Computed values

crystal, symmetry, system, functional, remark, result, lab value
Ta3SBr7, Cm, +1.5% uniaxial strain along [010], rev-vdW-DF2, -, "median energy of the optical transitions 4.366 eV; energy relative to the unstrained cell 1.544 meV/atom; uniaxial stress, positive in tension 1.383 GPa", -
beta-tridymite silicon(IV) oxide, P6_3/mmc, -, r2SCAN meta-GGA, -, mean electron mass 0.60 m_e, "SiO2 (amorphous): electron mass 0.5 m_e (film, tunnelling effective mass, thermally grown thin oxide, Fowler-Nordheim tunnelling)"
CaYCu2Sn2, P-3m1, -, rev-vdW-DF2, -, volume 22.8 Å³/atom, -
MgScNO, Pbcm, -, GGA-PBEsol, -, computed smallest direct gap 1.452 eV, -
Ti2Cu2GeSiSb2, P-4m2, -, r2SCAN-L, -, volume 17.1 Å³/atom, -
CrFeH, Pmma, -0.75% biaxial strain in the (100) plane, r2SCAN meta-GGA, -, lattice constant a 4.112 Å; lattice constant b 2.561 Å; lattice constant c 4.332 Å; density 7.923 g/cm³; mean distance to the nearest neighbour 1.799 Å; shortest distance from Cr to its first shell of neighbours 1.850 Å, -
Fe5Co4Pt, P4/mmm, uniaxially strained by +3.6% along [001], GGA-PBEsol, -, net moment 2.06 μB/atom, -
BaPdZn3, Pm-3m, -, HSEsol, -, volume 23.0 Å³/atom, -
ZrTe, P-6m2, +3% uniaxial strain along [1-100], HSE06 hybrid DFT, "doubtful: the average over energy may be far from the value at the Fermi level itself, and can even change the other way", density of states within about 0.2 eV of the Fermi level 0.113 states/eV per atom, -
HfTe, P6_3/mmc, -, PET-OMat-S (machine-learned potential), -, energy of formation -0.56 eV/atom, -
TiRu4Ge3, Pmmm, -, GGA-PBEsol, -, energy of formation -0.46 eV/atom, -
Rb2LiCrI6, P-3m1, -, MS1, doubtful: it includes the strain energy of another functional's geometry, energy of formation -1.22 eV/atom, -